Task: estimate the LAK on r²SCAN geometries result for an O atom (bonded to 2 Ga and 1 Zn; 2.60 Å from the defect) at an O vacancy holding two H (charge 0; as two H on metals; the missing O was bonded to 2 Ga and 2 Zn; nearest metals Zn at 1.7 Å, Ga at 2.0 Å, Ga at 2.2 Å, Zn at 2.4 Å and Zn at 3.5 Å) in a-Ga-Zn-O (cation ratio Ga:Zn = 2:1) (remark: such values missed their lab check; a learned potential made the glass).
Answer: ¹⁷O quadrupole coupling constant (C_Q) 4.82 MHz

Task: estimate the LAK on r²SCAN geometries result for an O atom (bonded to 1 In and 2 Ga; to 2 Ga without the defect; 3.52 Å from the defect) at an O vacancy (charge 0; the missing O was bonded to 1 In and 2 Ga; nearest metals Ga at 1.4 Å, In at 2.0 Å, Ga at 2.7 Å, Ga at 2.9 Å and Ga at 3.3 Å) in a-In-Ga-O (cation ratio In:Ga = 1:5) (remark: such values missed their lab check; a learned potential made the glass).
Answer: ¹⁷O quadrupole coupling constant (C_Q) 5.07 MHz